Calculations on Li₇ONTe (space group Imma) with r2SCAN yield a V/N of 12.4 Å3/atom.
Calculations on NaCl-type silver(I) iodide with r2SCAN yield a ρ_calc of 6.78 g/cm3, a formation energy with respect to competing phases of 40 meV atom⁻¹ and an E_coh of 2.33 eV per atom. Experiment gives AgI (iodyrite, P63mc) a density of 5.68 g/cm³. Experiment gives AgI (phase not stated) a cohesive energy of 453.23 kJ/mol (enthalpy of atomisation at 298 K).
With PBEsol, we obtain for Sm₃CaN (space group Pm3̄m) a f → unoccupied band transition energy within Hubbard-I of 5.1 eV.
Calculations on CsFr₂Te₂ (space group R3̄m) with r2SCAN+rVV10 yield a ρ_calc of 5.36 g/cm3 and a formation energy with respect to competing phases of 35 meV atom⁻¹.
With r2SCAN, we obtain for LiBC₂ (space group Cmmm) an E_f of -0.22 eV per atom.
Calculations on Ba₂TiO₄ (barium orthotitanate) (space group C2/m) with PBE yield a calculated E_gap of 3.87 eV.
Calculations on 2H-barium nickelate with r2SCAN+U yield a net spin moment of 0.00 μB/atom.
With r2SCAN+rVV10, we obtain for InBi₃O₅Te (space group Pc) a ρ_calc of 8.77 g/cm3, a formation energy with respect to competing phases of 47 meV atom⁻¹ and an E_coh of 3.98 eV per atom.
Calculations on Zn₂₁Sr₄₈Ba₂ (space group P2/m) with r2SCAN yield a net spin moment of 0.00 μB/atom.
With r2SCAN, we obtain for Ru₂NaAs₂ (space group I4/mmm) a bulk modulus B of 80 GPa.
Calculations on Os₃YNdSi₃ (space group P4/nmm) with r2SCAN yield an E_f of -0.74 eV per atom.
With HSE06, we obtain for Tl₂HfBr₆ (thallium hafnium bromide) (space group P4/mnc) a calculated minimum direct band gap of 4.15 eV.
Calculations on K2BaCd3 (space group P63/mmc) with r2SCAN yield an E_f of -0.09 eV per atom.
With HSE06, we obtain for CuBaRbC₄ (space group R3m) a calculated minimum direct band gap of 3.80 eV, a ρ_calc of 2.65 g/cm3 and a formation energy with respect to competing phases of 340 meV atom⁻¹.
With PBE, we obtain for Tb2RhSn2 (space group C2/m) a V/N of 24.5 Å3/atom.
Calculations on IrNi₂CoFe₄ (space group P4/mmm) with r2SCAN yield a net spin moment of 2.03 μB/atom.